DFT results

We ran r2SCAN on the Yb3Si5–In2AsP (001) interface and found that its interface energy is 0.10 J m-2. We ran r²SCAN with HSE06 band edges on Mn(V) in AlV3O9 (space group C2/c) (4e Wyckoff site, (x, y, z) = (0, 0.49, 0.25)) (remark: further charges may be stable) and found that its zero-phonon line (ZPL) for electron capture at q = +1 is 2.56 eV, its dFC (electron capture, initial charge state +1) is 0.64 eV, its mean phonon energy Eph for capture of an electron by the +1 charge state is 97 meV, its PL band maximum ħω_max for radiative capture of a CBM electron in charge state +1 is 1.92 eV and its full width at half maximum of the emission band at 300 K for electron capture at charge +1 is 0.60 eV. We ran r²SCAN+rVV10 and r²SCAN on InSb3S6 (space group P21/m) and found that its hole polaron effective mass is 1.5 m₀. We ran r²SCAN+rVV10 on the interface between Al (001) and LiAlO2 (100) and found that its metal–substrate distance is 2.18 Å. We ran r2SCAN on Ba5Ge2Sb (space group I4/mcm) and found that its DOS-weighted average of E − E_VBM over occupied Ba 5p states is -14.28 eV, its DOS-weighted average of E − E_VBM over occupied Ge 4s states is -7.52 eV and its DOS-weighted average of E − E_VBM over occupied Ge 4p states is -1.33 eV. When Rb2CaEuBi2 (space group P-4m2) is calculated with r²SCAN+U, the AFM–PM transition temperature TN is 15 K and the Weiss temperature θW is -34 K. When zircon-type LuVO4 (space group I41/amd) is calculated with r²SCAN with HSE06 band edges (remark: only lower bounds), the p-type pinning energy E_pin(p) − E_VBM is 1.18 eV. We ran r²SCAN with spin–orbit coupling on Ti6Mn5Fe (space group Immm) and found that its Fe orbital moment for magnetization along the b axis is 0.031 μ_B and its Fe orbital magnetic moment (spin quantization axis along c) is 0.033 μ_B. When iridium-193 Mössbauer spectra of Rh5IrPd2 (space group I4/mmm) is calculated with r2SCAN, the Ir Mössbauer ΔEQ is -0.61 mm/s, the electric field gradient Vzz at Ir is -3.98 ×10²¹ V/m² and the EFG asymmetry parameter η at the Ir site is 0.00. When Zr2Pt9Au (space group P4/mmm) is calculated with r2SCAN, the electric field gradient Vzz at Au is 4.01 ×10²¹ V/m², the EFG asymmetry parameter η at the Au site is 0.00, the modulus of the gold nuclear quadrupole coupling e²Qq/h is 53.1 MHz and the highest zero-field quadrupole resonance frequency of the Au nuclei is 26.5 MHz. When Y3Cu2Au (space group P4/mmm) is calculated with r2SCAN, the modulus of the gold nuclear quadrupole coupling e²Qq/h is 93.7 MHz and the highest zero-field quadrupole resonance frequency of the Au nuclei is 46.8 MHz. We ran r²SCAN+U on SrMo3O6(PO4)2 (space group P21/m) (300 K) and found that its b-direction phonon thermal conductivity kph is 2.7 W/m·K and its κph ∥ c is 2.1 W/m·K. We ran r2SCAN on LaMg8Ag4 (space group I4/mmm) and found that its electron population outside the atomic regions per formula unit is 0.30. When Fr2CuF8 (space group I4/mmm) is calculated with r²SCAN shifted to the HSE06 gap, the refractive index at 589 nm (E ⊥ c) is 1.71 and the c-axis refractive index at 589 nm is 2.01. We ran r2SCAN on FeB-type LaSi and found that its N(EF) is 0.70 per eV per atom. When crystalline TaN/a-Al2O3, with 7 interfacial O atoms per nm² is calculated with r2SCAN (remark: a learned potential made the glass), the Φm of the separated electrode is 6.342 eV.